First-principles data

a collision-limit estimate on PBE0-D3(BJ) run on gas-phase reaction Co(nacnac)3 → Co(nacnac)2 + nacnac, nacnac: N,N'-dimethyl-2,4-pentanediiminato (remark: not checked against measurements; the functionals disagree widely; at the collision or kT/h limit) finished: log₁₀ of the upper-bound high-pressure-limit rate coefficient in s⁻¹ at 200 °C = 13.0, log₁₀ of the upper-bound high-pressure-limit rate coefficient in s⁻¹ at 300 °C = 13.1, log₁₀ of the upper-bound high-pressure-limit rate coefficient in s⁻¹ at 400 °C = 13.1
a collision-limit estimate on ωB97M-V//PBE0-D3(BJ) run on gas-phase reaction AlCl2(O2CH) → AlCl2 + O2CH (remark: not checked against measurements) finished: log₁₀ of the upper-bound high-pressure-limit rate coefficient in s⁻¹ at 200 °C = -44.0, log₁₀ of the upper-bound high-pressure-limit rate coefficient in s⁻¹ at 300 °C = -32.9, log₁₀ of the upper-bound high-pressure-limit rate coefficient in s⁻¹ at 400 °C = -25.1